Computed values

* TiSi2 [P3212], Pd substituting for Si, 1 in 18: rev-vdW-DF2 density of electronic states g(E) within roughly 0.4 eV on either side of the Fermi level 0.514 states/eV per atom
* CsCl-type PdIn, substitutional Lu on the In site, substitution level 1/16: r²SCAN+SOC density of electronic states g(E) within roughly 0.4 eV on either side of the Fermi level 0.329 states/eV per atom
* Ti₄NbGe₃ [I4/mcm]: HSE12s density of electronic states g(E) within roughly 0.4 eV on either side of the Fermi level 0.558 states/eV per atom
* RuIr6Ga [P4/mmm], neutral Ru vacancy, 32-atom cell: rev-vdW-DF2 density of electronic states g(E) within roughly 0.4 eV on either side of the Fermi level 0.850 states/eV per atom
* La6ZrO12 [R-3], neutral O vacancy (next to 1 Zr), 38-atom cell: LDA density of electronic states g(E) within roughly 0.4 eV on either side of the Fermi level 0.840 states/eV per atom
* Sr₃Mg₃Ga₈ [C2/m]: HSE06 density of electronic states g(E) within roughly 0.4 eV on either side of the Fermi level 0.250 states/eV per atom
* NbVF6 [Fm-3m], Zr substituting for Nb, 1 in 4: r2SCAN (remark: not the ground state) density of electronic states g(E) within roughly 0.4 eV on either side of the Fermi level 0.476 states/eV per atom, near-EF spin polarization -19.99 %, total spin magnetic moment of the cell 8.914 μB, largest on-site spin moment 2.328 μB
* ScPtGa [P31m], substitutional Ge on the Ga site, substitution level 1/9: HSE06 density of electronic states g(E) within roughly 0.4 eV on either side of the Fermi level 0.427 states/eV per atom
* 4H hexagonal perovskite BaCrO₃: r²SCAN+rVV10 (remark: not the ground state) density of electronic states g(E) within roughly 0.4 eV on either side of the Fermi level 0.422 states/eV per atom, near-EF spin polarization 100 %, largest on-site spin moment 1.863 μB
* Ti₃InN [C2/m], substitutional Pb on the In site, substitution level 1/6: r²SCAN+SOC density of electronic states g(E) within roughly 0.4 eV on either side of the Fermi level 0.628 states/eV per atom
* CaYPt₄Sn₂ [P-6m2], neutral Pt-site vacancy (next to 1 Ca, 4 Pt, 3 Sn and 3 Y), 32-site supercell: mBEEF density of electronic states g(E) within roughly 0.4 eV on either side of the Fermi level 0.481 states/eV per atom
* LaPtSb [P63mc], neutral La interstitial, 24-atom cell: HSEsol density of electronic states g(E) within roughly 0.4 eV on either side of the Fermi level 0.349 states/eV per atom